Computed values

free-standing TiO2(001) thin film (rutile, P42/mnm, 10 cation layers), 2×2 lateral supercell (A = 84 Å²), top and bottom surfaces each carrying 4 HF by PBEsol on r²SCAN+rVV10 geometries (remark: not checked against measurements) -> surface energy γ (mean of both faces, relative to the crystal and free HF at 0 K) 0.0 J m⁻², [E(slab + n HF) − E(bare slab) − n E(HF)]/n -1.782 eV
vacuum-separated ZrO2 (001) slab containing 6 cation planes and constructed from the antipolar orthorhombic structure (space group Pbca), Miller indices referred to a 10.1 × 5.3 × 5.1 Å cell, under -3% biaxial strain, clean surfaces by LDA on r²SCAN+rVV10 geometries (remark: not checked against measurements; it may have no barrier to the lower form; only metastable) -> surface energy γ (mean of both faces, relative to the equally strained crystal) 1.9 J m⁻², E_rel (ref. bulk m-phase, P21/c, at zero strain) 569.2 meV per cation, vacuum-level difference ΔE_vac between the two sides (absolute value) 0.00 eV